Simulation summary

Calculations on Au2CaSiTe4 (space group I-42m) with r²SCAN yield a hole mass (harmonic mean over directions) of 0.327 m_e. Calculations on LiCuGa<sub>2</sub>Se<sub>4</sub> (space group I-4) with vdW-DF yield a hole mass (harmonic mean over directions) of 0.401 m_e, a shear modulus (Hill average) of 18.29 GPa, a Young's modulus (Hill average) of 47.25 GPa, an elastic constant C11 of 53.09 GPa and an elastic constant C12 of 29.17 GPa. With r²SCAN+rVV10, we obtain for Ga<sub>3</sub>Al<sub>2</sub>P<sub>4</sub>Sb (space group R3m) a volume of 22 Å³/atom. Calculations on CsYS<sub>2</sub> (space group R-3m) with LDA (VWN) yield a computed band gap of 2.0 eV. With PBEsol, we obtain for LaMo2B2N (space group I4/mmm) a lowest optical phonon at the zone centre (negative if imaginary) of 122.4 cm⁻¹. With r²SCAN, we obtain for K<sub>2</sub>MgBr<sub>2</sub>I<sub>2</sub> (space group I4/mmm) a formation energy of -1.8 eV/atom. With HSE06, we obtain for Au<sub>4</sub>SnGe<sub>3</sub>As<sub>4</sub> (space group P1) a formation energy of -0.1 eV/atom. With HISS, we obtain for Zn<sub>3</sub>MoN<sub>4</sub> (space group I-42m) a lowest optical phonon at the zone centre (negative if imaginary) of 159.0 cm⁻¹. Calculations on MgB<sub>2</sub>O<sub>4</sub> (space group Cccm) with r²SCAN yield a formation energy of -2.6 eV/atom. With PET-OMat-S (machine-learned potential), we obtain for TiIrGe (space group P-6m2) (under uniaxial strain of +0.75% in the [0001] direction) (remark: without LO-TO splitting) a highest zone-center phonon frequency of 257 cm-1. Calculations on ZnInAlS<sub>4</sub> (space group I-4) (+3% isotropic strain within the (100) plane) with r²SCAN yield a computed smallest direct gap of 2.524 eV. Calculations on zinc-blende BeS (space group F-43m) (-1.5% biaxial strain in the (111) plane) with PBEsol yield an energy relative to the unstrained cell of 4.834 meV/atom and a mean in-plane stress, positive in tension of -3.676 GPa. Calculations on Mg<sub>2</sub>NiO<sub>3</sub> (space group Immm) (under uniaxial strain of -1.5% in the [100] direction) with PBEsol+U yield a largest spin moment on one atom of 1.748 μB, an energy relative to the unstrained cell of 2.106 meV/atom and a uniaxial stress, positive in tension of -4.832 GPa. Calculations on LiZnCl3 (space group Cmc21) with PET-MAD-S 1.6+D3(BJ) (machine-learned potential) (remark: without LO-TO splitting) yield a highest zone-center phonon frequency of 332 cm-1. With r²SCAN, we obtain for K<sub>2</sub>CaH<sub>3</sub>F (space group Immm) a volume of 19 Å³/atom. Calculations on Li<sub>2</sub>HgPbO<sub>4</sub> (space group I-42m) with evGW@r²SCAN yield a computed band gap of 1.7 eV.